Calculated properties

LaCoGe2(001) slab (Cmcm, orthorhombic), 6.3 Å film
functional: HSE06 hybrid DFT
remark: doubtful: it includes the strain energy of another functional's geometry
surface energy γ: 1.3 J m⁻²

HfAuCuIn(110) slab (F-43m, cubic), 9.2 Å film
functional: mTASK
WF: 4.1 eV

Ag2ZnIn (I4/mmm, tetragonal)
functional: PET-OMat-S (machine-learned potential)
elastic constant C11: 69.35 GPa
elastic constant C12: 69.85 GPa
elastic constant C13: 60.25 GPa
elastic constant C33: 65.00 GPa
elastic constant C44: 13.02 GPa

BaLaBi (I4/mmm, tetragonal), neutral lanthanum vacancy, 30-atom cell, from the pure elements
functional: HSE06 hybrid DFT
remark: doubtful: it includes the strain energy of another functional's geometry
defect formation enthalpy ΔHf: 0.7 eV

Sc5Ag4Zn (P4/mmm), (101) surface, 9.9 Å film
functional: MACE-MPA-0 (machine-learned potential)
surface energy γ: 1.3 J m⁻²

Ag3Sn (Pm-3m, cubic), cadmium dopant on a silver site, 1 in 24
functional: r²SCAN+rVV10
density of states N(E) averaged over approximately EF ± 0.4 eV: 0.287 states/eV per atom

Ni3In (Pm-3m)
functional: r²SCAN+rVV10
density of states N(E) averaged over approximately EF ± 0.4 eV: 0.734 states/eV per atom
spin polarisation of the electronic states near the Fermi level: -53.22 %
maximum atom-resolved spin moment: 0.354 μ_B

Cs2PbZn2S4(010) slab (C2/m, monoclinic), 8.1 Å film
functional: HSE06 hybrid DFT
calculated VBM–CBM gap: 2.6 eV

MnSe (R-3m, rhombohedral)
functional: r²SCAN-L
remark: not the ground state
density of states N(E) averaged over approximately EF ± 0.4 eV: 0.576 states/eV per atom
spin polarisation of the electronic states near the Fermi level: 12.32 %
maximum atom-resolved spin moment: 4.086 μ_B

Mn4CuAl5 (P4/mmm, tetragonal), neutral manganese vacancy (site 2 of 2), 40-atom cell, from the pure elements
functional: DFT (PBEsol)
defect formation enthalpy ΔHf: 1.1 eV

BeAl2Te4 (I-4, tetragonal), neutral aluminum vacancy (site 2 of 2), 35-atom cell
functional: EV93
net spin magnetization integrated over the cell: 0.994 μ_B
maximum atom-resolved spin moment: 0.129 μ_B

CsNaMg2Sb2 (P4mm, tetragonal), tin dopant on an antimony site (site 2 of 2), 1 in 8
functional: DFT (PBEsol)
substitutional energy: 1.4 eV

rutile-type SiO2(001) slab, 9.4 Å film
functional: non-SCC DFTB (tight binding)
surface energy γ: 2.4 J m⁻²
lab value: SiO2 (phase not stated): mean surface energy 0.3 J/m²

TiFeP (P-62m, hexagonal), selenium dopant on a phosphorus site (next to 3 Fe and 6 Ti), 1 in 9
functional: MS-B86bl
density of states N(E) averaged over approximately EF ± 0.4 eV: 0.653 states/eV per atom

CuAg6Pd5Sn4 (Fmm2, orthorhombic)
functional: r²SCAN+rVV10
calculated VBM–CBM gap: 0.0 eV

Ga5P4Sb(010) slab (Cm, monoclinic), 5.9 Å film
functional: r2SCAN meta-GGA
calculated VBM–CBM gap: 0.5 eV

CsNaPo (P4/nmm, tetragonal)
functional: DFT (PBEsol)
bulk modulus K: 15 GPa

Ga5Sb3Se3 (Pmm2, orthorhombic)
functional: r2SCAN meta-GGA
mean atomic volume: 28 Å³ per atom

ZrFe4Ge2 (P4_2/mnm, tetragonal)
functional: rVV10
calculated VBM–CBM gap: 0.0 eV

Ti7Nb3(110) slab (C2/m, monoclinic), 13.0 Å film
functional: HSEsol
WF: 3.9 eV

CsPtF6 (R-3m, rhombohedral)
functional: r2SCAN meta-GGA
mean atomic volume: 18 Å³ per atom

beta-Y2Si2O7 (C2/m, monoclinic), sodium dopant on an yttrium site, 1 in 6
functional: MACE-MPA-0 (machine-learned potential)
substitutional energy: 8.1 eV

1T-TiSe2
functional: MS-PBEl
density of states N(E) averaged over approximately EF ± 0.4 eV: 0.274 states/eV per atom

MoMnGaC(11-20) slab (P-3m1, trigonal), 7.4 Å film
functional: DFT (PBEsol)
total magnetic moment per atom: 0.5 μB per atom